| crystal | symmetry | system | functional | remark | substitution energy [eV] |
|---|---|---|---|---|---|
| Sc$_{5}$SnBi$_{4}$ | I4/m, No. 87 | Ag-on-Bi substitution (AgBi), 1 in 12 | r2SCAN+SOC | doubtful: it includes the strain energy of another functional's geometry | 1.96 |
| chalcopyrite cadmium tin arsenide | - | Cu-on-Cd substitution (CuCd), 1 in 8 | r²SCAN | - | 0.95 |
| Ti$_{6}$ZnBi | Pm$\bar{3}$, No. 200 | In-on-Bi substitution (InBi), 1 in 4 | HSE06 | - | 0.00 |
| In$_{4}$GaAlN$_{6}$ | R3, No. 146 | O-on-N substitution (ON) (next to 4 In), 1 in 12 | HSE06 | - | -1.95 |
| gallium nitride | - | Rh-on-Ga substitution (RhGa), 1 in 18 | HSE06 | doubtful: it includes the strain energy of another functional's geometry | 4.85 |
| lutetium pyrosilicate | C2/m, No. 12 | Cd-on-Lu substitution (CdLu), 1 in 6 | r²SCAN | - | 8.77 |
| Ba$_{2}$LaTaO$_{6}$ | R$\bar{3}$, No. 148 | Ir-on-Ta substitution (IrTa), 1 in 4 | PBEsol | - | 8.01 |
| Cu3AsSe4 | I-42m | Pd substituting for As, 1 in 4 | r²SCAN | - | 0.04 |
| Mo$_{3}$VS$_{3}$Se$_{5}$ | P3m1, No. 156 | As-on-Se substitution (As$_{Se}$) (site 4 of 5), 1 in 15 | PET-OMat-S (machine-learned potential) | doubtful: it includes the strain energy of another functional's geometry | 1.19 |
| Cs$_{4}$FeO$_{3}$ | P$\bar{1}$, No. 2 | Au-on-Fe substitution (AuFe), 1 in 4 | MS-PBEl | doubtful: it includes the strain energy of another functional's geometry | 1.18 |
| SrZn$_{11}$ | I4$_{1}$/amd, No. 141 | Hg-on-Zn substitution (HgZn) (site 1 of 3), 1 in 22 | PBEsol | - | 0.02 |
| AsP$_{3}$ | - | Te-on-As substitution (TeAs) in a sheet, 1 in 12 | PBEsol | - | 1.21 |
| SrMgPdAg | R3m, No. 160 | Pt-on-Pd substitution (PtPd), 1 in 8 | r2SCAN+rVV10 | - | -0.50 |
| ordered Zr$_{0.5}$Ti$_{0.5}$Se$_{0.5}$Te$_{1.5}$ | Pm, No. 6 | In-on-Ti substitution (InTi), 1 in 4 | r2SCAN+D3(BJ) | - | 2.20 |
| Ta$_{2}$TiSi$_{2}$C$_{5}$ | P3m1, No. 156 | B-on-C substitution (BC) (next to 4 Si), 1 in 15 | MACE-MPA-0 (machine-learned potential) | - | 1.42 |
| ordered Ge$_{0.25}$Si$_{0.75}$ | P$\bar{4}$m2, No. 115 | As-on-Ge substitution (AsGe) (site 1 of 2), 1 in 12 | r²SCAN | - | 0.50 |
| Sr2SbBr | R-3m | Te substituting for Sb, 1 in 7 | PBEsol | doubtful | -0.97 |
| NiIn6 | P4/mmm | Pb substituting for In (site 3 of 3), 1 in 24 | r2SCAN+SOC | doubtful: it includes the strain energy of another functional's geometry | 0.23 |
| MnInCu2Se4 | I-42m | substitutional Mg impurity at the In site (Mg_In), 1 in 4 | MACE-MPA-0 (machine-learned potential) | - | -0.75 |
| Ba$_{3}$NiO$_{4}$ | R$\bar{3}$c, No. 167 | Ge-on-Ni substitution (GeNi), 1 in 4 | r2SCAN+rVV10 | doubtful: it includes the strain energy of another functional's geometry | -1.36 |
| Ga4Al3P7 | Imm2 | Pb substituting for Ga (site 2 of 2), 1 in 8 | r²SCAN | - | 2.36 |
| ordered InP$_{0.5}$As$_{0.5}$ | Pmn2$_{1}$, No. 31 | Zn-on-In substitution (ZnIn) (next to 4 As), 1 in 16 | HSE06 | doubtful: it includes the strain energy of another functional's geometry | 0.86 |
| Co$_{2}$FeSi | Fm$\bar{3}$m, No. 225 | Re-on-Si substitution (ReSi), 1 in 8 | HSE06 | doubtful: it includes the strain energy of another functional's geometry | 5.39 |
| Sc$_{2}$PdCuAl$_{4}$ | Amm2, No. 38 | Zr-on-Sc substitution (ZrSc) (next to 10 Al and 3 Cu), 1 in 8 | PBEsol | - | 0.13 |